First-principles data

- NH<sub>2</sub> on hydroxylated MgO(111) with a bridging-OH density of 13.1 per nm², non-dissociative adsorption, θ = 1.09 nm⁻²: rev-vdW-DF2//r2SCAN+rVV10 (remark: not checked against measurements) adsorption energy (negative if bound) -0.28 eV
- β-Si<sub>3</sub>N<sub>4</sub>(0001) with respective NH<sub>2</sub> and NH surface densities of 6.0 and 6.0 nm⁻², reaction N-Zr(NEtMe)3* + N2H4 → N-Zr(NEtMe)2(NHNH2)* + HNEtMe (co-reactant's ligand exchange; following N-H* + Zr(NEtMe)4 → N-Zr(NEtMe)3* + HNEtMe; the grafted Zr is bonded to one NH and one NH2 of the surface), computational cell spanning 1.50 nm^2: r2SCAN+rVV10 highest occupied level of the slab (after the step, with any gaseous product gone, relative to vacuum) -4.30 eV, lowest unoccupied level of the slab (after the step, with any gaseous product gone, relative to vacuum) -1.25 eV, change in the cell's outward dipole (after the step, with any gaseous product gone, from the surface before the step) -0.12 e Å
- hydroxylated anatase TiO<sub>2</sub>(001) surface (4.7 terminal OH/nm²), surface Ti atom (bonded to 6 O; 1.5 Å below the adsorbate-free surface's top heavy atom; Ti-O 1.81 to 2.16 Å) beside intact adsorbed ZrCl4, 0.78 nm⁻² coverage: r2SCAN on r2SCAN+rVV10 geometries (remark: the real surface's full reconstruction is left out; less sure, as electrons probably drifted into a level that the hole pulls down) Bader charge of Ti (with the core hole, counting its charge) 2.13 e
- α-quartz SiO<sub>2</sub>(10-10) with a vicinal silanol density of 7.6 nm⁻², etch step (*O)2SiF2 + HF(g) + NH3(g) → (*O)SiF3 + *OH + NH3(g) (HF breaking the Si-O back bond, with NH3 as the proton's relay; once the site has reacted with 1 HF), lateral cell size: 1.31 nm²: r2SCAN+rVV10 highest occupied level of the slab (before the step, relative to vacuum) -8.29 eV, lowest unoccupied level of the slab (before the step, relative to vacuum) -2.09 eV, highest occupied level of the slab (after the step, with any gaseous product gone, relative to vacuum) -8.13 eV, lowest unoccupied level of the slab (after the step, with any gaseous product gone, relative to vacuum) -1.91 eV
- bare wurtzite ZnO(10-10) surface, surface O atom (bonded to H and 3 Zn; level with the adsorbate-free surface's top heavy atom) beside reacted HCl (split into Cl (on Zn) and H (on O)), 0.75 nm⁻² coverage: r2SCAN+rVV10 (remark: other products may be lower) bond length O-H 0.97 Å, shortest bond length O-Zn 2.01 Å, longest bond length O-Zn 2.08 Å
- GeSe glass, reaction Ge-Ge + HCl → Ge-Cl + H-Ge of one molecule with one Ge-Ge bond, one 2.58 Å site chosen for a low transition-state energy, attacked Ge having 3 Se and 1 Ge nearest neighbours, leaving Ge having 1 Se and 2 Ge, at angles of 93° and 97° to the bond: transition-state theory on r2SCAN+rVV10 (remark: not checked against measurements; a learned potential made the glass; the attacked bond doesn't fully break; no tunnelling or back reaction) log10 of the prefactor in s⁻¹ (including the zero-point term, 900 °C) 13.0
- amorphous indium-zinc oxide (1:5 In:Zn), Zn atom (bonded to 4 O; 2.41 Å from the defect) at an O vacancy (charge +2; the missing O was bonded to 4 Zn; nearest metals Zn at 2.1 Å, Zn at 2.4 Å, Zn at 2.5 Å, Zn at 3.1 Å and Zn at 3.2 Å): r²SCAN (remark: not checked against measurements; a learned potential made the glass; includes a lasting rearrangement of the glass; without the cell's charged background, about 0.2 eV higher per unit of positive charge; with the core hole its sign may differ) initial-state Zn 1s binding-energy shift (relative to its element's mean in the defect-free film) 0.24 eV, initial-state Zn 1s binding-energy shift (relative to the same atom without the defect) 0.49 eV
- lone aluminum adatom at a B step on Al(111) whose edge has silver in every second site: transition-state theory on r2SCAN+rVV10 (remark: this method missed its lab check on barriers; the adatom is metastable, as it's lower once it enters or rearranges the surface; the added element's arrangement is assumed) rate per path of descending the step by a hop (25 °C) 1.3e+07 s⁻¹, rate per path of descending the step by a hop (100 °C) 1.5e+08 s⁻¹, rate per path of descending the step by a hop (250 °C) 2.4e+09 s⁻¹, rate per path of descending the step by a hop (400 °C) 1.1e+10 s⁻¹
- interstitially incorporated Co in amorphous GeO<sub>2</sub>, q = +3, E<sub>F</sub> = E<sub>g</sub>/2 above the VBM, average of the lowest-energy sites of all cells: DD-PBE0 on r2SCAN geometries (remark: not checked against measurements; a learned potential made the glass; an electronic state is unsure; this method may prefer other sites) solution energy (against a free Co atom) -1.89 eV
- GaN(10-10) slab with 2.0 HBr per nm² adsorbed on its originally bare surface, in-plane supercell area: 0.99 nm2: r2SCAN+rVV10 highest occupied level of the slab's upper half (relative to vacuum) -6.68 eV, lowest unoccupied level of the slab's upper half (relative to vacuum) -4.56 eV
- hafnon (HfSiO<sub>4</sub>), N atom occupying an O lattice site paired with a N atom occupying an O lattice site (N<sub>O</sub>–N<sub>O</sub>), minimum-energy configuration at every charge state: DD-r2SCAN (remark: the pair may not be bound; its two charges lie on unlike sites or axes; not checked against measurements) transition level above valence band (0/-2) 4.17 eV, pressure coefficient of the transition level's height above the valence band (0/-2) 17 meV/GPa, pressure coefficient of the transition level's depth below the conduction band (0/-2) 7 meV/GPa
- gas-phase ligand-exchange reaction Rh(CH<sub>3</sub>)<sub>3</sub>F<sub>3</sub> + Al(CH<sub>3</sub>)<sub>3</sub> → Rh(CH<sub>3</sub>)<sub>4</sub>F<sub>2</sub> + Al(CH<sub>3</sub>)<sub>2</sub>F: ωB97X-D3(BJ) (remark: a species has a lower, rearranged form) Rh-C distance (new bond in the first product) 2.10 Å, Rh-C Mayer bond order (new bond in the first product) 0.90, Hirshfeld charge on the Rh in the first product 0.62 e
- zinc-blende InP, Si atom occupying an In lattice site (Si<sub>In</sub>), q = +1: HSE06 (partly with r2SCAN force constants) + T-matrix (remark: not checked against measurements; the defect's scattering is probably a little low; a charged defect's resonance can depend on the cell's size) lowest resonant phonon-scattering frequency (sharp or broad, from the scattering phase shifts) 3.2 THz
- HCHO adsorbed on Ru(0001) precovered with 0.6 cymene per nm², 1.59 nm² cell, cymene: p-cymene: RPBE//rev-vdW-DF2 (remark: the same calculation in rev-vdW-DF2 missed its lab check on clean surfaces; the clean surface's cell may differ in width) change in adsorption energy from the clean surface (positive if weaker) 0.04 eV
- [M − acac]⁺ EI channel of gas-phase PtF(acac), e⁻ + PtF(acac) → PtF⁺ + acac + 2 e⁻, acac: acetylacetonato: ωB97M-V//ωB97X-D3(BJ) (remark: not checked against measurements; includes a large, rough spin-orbit shift; a ground state's spin is unsure) thermochemical threshold energy at 0 K 13.47 eV
- amorphous SiO<sub>2</sub> layer between (0001)-oriented ruthenium electrodes with an additional 1.1 oxygen atoms per square nanometre, Ru atom (bonded to 1 O at 1.93 Å and 9 Ru at 2.55 to 2.75 Å; bonded to the added O; 4.1 Å into the electrode from the electrode's other outer plane) at interstitial O (3.5 Å into the electrode from the electrode's outer plane) in a stack: LAK ΔSCF on r2SCAN geometries (remark: atoms' shifts narrowly missed their lab check; one small model of the interface) difference of the Ru 3d binding energy from that of gaseous RuO4 (the solid's counted from the Fermi level, and the gas's from the vacuum level) -15.02 eV, core-level Ru 3d binding-energy shift (relative to the mean line inside the electrode without the defect) 0.20 eV
- B3 (zinc blende) Zn<sub>0.67</sub>Mg<sub>0.33</sub>O containing 8.33 at.% substitutional Li (cation-site basis) and 4.17% compensating V_O (O-site basis), 0 GPa, Zn<sub>28</sub>Mg<sub>16</sub>Li<sub>4</sub>O<sub>46</sub> quasirandom supercell, single configuration: LDA (remark: not checked against measurements) energy relative to the wurtzite phase 32.7 meV per formula unit
- amorphous In-Ga oxide (In:Ga = 1:2), O atom (neighbours Ga at 1.88 Å (which has 5 O), Ga at 2.01 Å (6 O), In at 2.17 Å (6 O), In at 2.34 Å (6 O); 2.69 Å from the defect) at an O vacancy (charge +2; the missing O was bonded to 1 In and 2 Ga; nearest metals Ga at 2.1 Å, In at 2.1 Å, Ga at 2.2 Å, Ga at 2.6 Å and Ga at 3.4 Å), 1 eV broadening, energy scale calibrated to ZnO's measured peak: r2SCAN with half a core hole (remark: not checked against measurements; a learned potential made the glass) peak cross-section of the O K-edge absorption (1st of 3 peaks) 1.13 Mb, peak cross-section of the O K-edge absorption (2nd of 3 peaks) 0.80 Mb, peak cross-section of the O K-edge absorption (3rd of 3 peaks) 0.77 Mb
- diamond cubic Si (space group Fd-3m), Cl on Si's site, charge 0, spin 1/2, about C1 symmetry, nucleus: Si with 4 Si at 2.35 to 2.36 Å, 3.65 Å from the atom with the most spin: DD-PBE0 on HSE06 geometries (remark: may be spin-contaminated; the isotropic part lacks core polarization) isotropic ²⁹Si hyperfine coupling a -28.3 MHz, axial ²⁹Si hyperfine coupling b (A∥ = a + 2b) -2.31 MHz
- amorphous gallium-zinc oxide (1:1 Ga:Zn), O atom (bonded to 1 Ga and 2 Zn; 3.78 Å from the defect) at interstitial H (charge +1; as a hydroxyl; nearest metals Zn at 2.2 Å, Zn at 2.5 Å, Ga at 2.7 Å, Zn at 2.7 Å and Ga at 2.8 Å): r²SCAN (remark: not checked against measurements; a learned potential made the glass; includes a lasting rearrangement of the glass; without the cell's charged background, about 0.2 eV higher per unit of positive charge; with the core hole its sign may differ) initial-state O 1s binding-energy shift (relative to its element's mean in the defect-free film) -0.29 eV, initial-state O 1s binding-energy shift (relative to the same atom without the defect) 0.01 eV
- gas-phase ligand-exchange reaction MoCl<sub>5</sub> + In(CH<sub>3</sub>)<sub>3</sub> → Mo(CH<sub>3</sub>)Cl<sub>4</sub> + In(CH<sub>3</sub>)<sub>2</sub>Cl: PW6B95-D3(BJ)//ωB97X-D3(BJ) (remark: not checked against measurements) reaction enthalpy at 298 K -81.6 kJ/mol
- zinc-blende GaAs (space group F-43m), interstitial N (N<sub>i</sub>), charge 0, C2v symmetry, local vibrational mode: the 2nd highest of 3: PBEsol at r2SCAN's lattice harmonic wavenumber (64-site cell, one k-point) 650 cm-1
- the reaction CH3CH2I* → C2H5* + I* on Ir(111) precovered with 11.6 F per nm², 1.03 nm² cell: rev-vdW-DF2 (remark: this method missed its lab check on clean surfaces' barriers) activation barrier from the adsorbed reactant 0.43 eV, reverse activation barrier from the separately adsorbed products 1.65 eV, energy of the transition state less that on the clean surface, both relative to the gas -0.99 eV
- antipolar orthorhombic (Pbca) HfO2 with Gd on 12.5% of the cation sites and compensating vacancies on 3.12% of the O sites, clamped to the polar phase's (111) plane at 0% biaxial strain, in its own lowest orientation, one quasi-random Hf28Gd4O62 cell: HSE06 on r2SCAN+rVV10 geometries (remark: not checked against measurements) energy relative to the polar Pca21 film -0.2 meV per formula unit
- Ti-alloyed polar Pca2₁ Hf<sub>0.5</sub>Zr<sub>0.5</sub>O<sub>2</sub> with Ti on 12.5% of cation sites, (111) film, -2% biaxial strain, Hf<sub>14</sub>Zr<sub>14</sub>Ti<sub>4</sub>O<sub>64</sub> SQS cell, homogeneous polarization switching via Pbcm with O crossing the cation planes: r²SCAN (remark: the same calculation in r2SCAN+rVV10 missed its lab check; real films switch at far lower fields) intrinsic coercive field from the path's steepest slope (forward) 13.6 MV/cm, intrinsic coercive field from the path's steepest slope (backward) 13.1 MV/cm
- gaseous SnOCl, name: chlorooxotin: binary-encounter-Bethe (BEB) theory on G0W0 levels//ωB97X-D3(BJ) (remark: this method missed its lab check) peak total electron-impact ionization cross section 8.92 Å²
- amorphous Al2O3 with 7.2 OH per nm², C atom (bonded to 2 H and 2 C; C-C 1.52 to 1.53 Å) of intact adsorbed BuPO3H2, coverage 0.45 per nm²: HSE06 ΔSCF on r2SCAN+rVV10 geometries (remark: not checked against measurements; one small patch, and a learned potential made the glass; the surface is metastable, as it has a lower form) core-level C 1s binding-energy shift (relative to C bonded to 2 H and 2 C in gaseous BuPO3H2, 1.52 and 1.52 Å from its heavy neighbours) -0.68 eV
- Al diffusion along the Σ3(112)[1-10] symmetric tilt GB in fcc Rh: PBEsol (remark: the same calculation in r2SCAN missed its lab check) migration barrier of the pair of substitutional Al and a vacancy on Rh sites (along [1-10]) 1.00 eV, migration barrier of the pair of substitutional Al and a vacancy on Rh sites (along [11-1]) 1.05 eV, migration barrier of the Al interstitial or interstitialcy (along [1-10]) 1.13 eV, migration barrier of the Al interstitial or interstitialcy (along [11-1]) 1.80 eV
- Al1 C1 Ta2 (space group P6<sub>3</sub>/mmc), Si diffusing by the vacancy mechanism, on the Al sublattice, in a pair with one Al vacancy: optB86b-vdW on r2SCAN geometries (remark: the same calculation in r2SCAN missed its lab check) activation energy of diffusion at a fixed vacancy concentration 0.52 eV
- free pair of neutral rhenium and iridium atoms, different orbitals for different spins, lowest state found: scalar-relativistic r2SCAN expectation value of S² (0.45 Å apart) 2.01, expectation value of S² (0.5 Å apart) 2.00, expectation value of S² (0.6 Å apart) 2.01, expectation value of S² (0.7 Å apart) 12, expectation value of S² (0.8 Å apart) 12, expectation value of S² (0.9 Å apart) 6.10
- intermediate in the gas-phase exchange of ligands between Ti(CH<sub>3</sub>)<sub>3</sub>I and Al(CH<sub>3</sub>)<sub>3</sub> to give Ti(CH<sub>3</sub>)<sub>4</sub> and Al(CH<sub>3</sub>)<sub>2</sub>I, singlet, containing both reactant and product bonds, off the reaction pathway: PW6B95-D3(BJ)//ωB97X-D3(BJ) (remark: not checked against measurements) enthalpy at 298 K relative to the separated reactants -39.5 kJ/mol
- amorphous gallium-zinc oxide (1:5 Ga:Zn), O atom (bonded to 1 Ga and 3 Zn at 1.87 to 2.14 Å), melt-quench model no. 5, without defects: r²SCAN (remark: such values missed their lab check; a learned potential made the glass) quadrupole coupling C_Q of ¹⁷O 2.32 MHz, field-gradient asymmetry η 0.88